Simulation summary

According to PBE, Tb2TmNbO7 in Cm has an energy of formation of -3.34 eV/atom.